orthorhombic Nb3Ga (Pmmn) / PET-OMAD-S (machine-learned potential) / ΔEf -0.1 eV atom⁻¹
monoclinic K2PbI4 (C2/m) / DFT (LDA) (remark: doubtful: it includes the strain energy of another functional's geometry) / ΔEf -1.4 eV atom⁻¹
orthorhombic Mo2WTiSi4 (Pmm2) / DFT (PBEsol) / ΔEf -0.3 eV atom⁻¹
trigonal Ta2W3Ru4 (P-3m1) / MACE-MPA-0 (machine-learned potential) / ΔEf 0.0 eV atom⁻¹
Sc2Te3 (R-3c) / DFT (PBEsol) / ΔEf -1.2 eV atom⁻¹
tetragonal Ba2Sc2O5 (P4/mmm) / DFT (PBEsol) / ΔEf -3.2 eV atom⁻¹
tetragonal TaRhNiMn (I-4m2) / r2SCAN+rVV10 (remark: not the ground state) / ΔEf -0.4 eV atom⁻¹
tetragonal Zn3SeTe2 (I-4m2) / DFT (LDA) / ΔEf -0.3 eV atom⁻¹
ScY3Ga2N6 (P3m1) / hybrid DFT (HSE06) / ΔEf -1.2 eV atom⁻¹
monoclinic SnTaNbS4O2 (Cm) / DFT (PBEsol) / ΔEf -1.3 eV atom⁻¹
NaAuSrSe2 (P2/c) / AM05 (remark: doubtful: it includes the strain energy of another functional's geometry) / ΔEf -1.1 eV atom⁻¹
tetragonal Sr2InO3Cl (P4/nmm) / r2SCAN+D3(BJ) / ΔEf -2.6 eV atom⁻¹
Rb3TaTe2Po2 (Fmm2) / r2SCAN+D3(BJ)-ATM / ΔEf -0.8 eV atom⁻¹
hexagonal SrIn5 (P6/mmm) / RPA@r2SCAN (remark: doubtful: it includes the strain energy of another functional's geometry) / ΔEf -0.2 eV atom⁻¹
CdPbSSe (P-6m2) / r2SCAN+rVV10 / ΔEf -0.7 eV atom⁻¹
Fe3GaPb2 (P6/mmm) / BEEF-vdW / ΔEf 0.3 eV atom⁻¹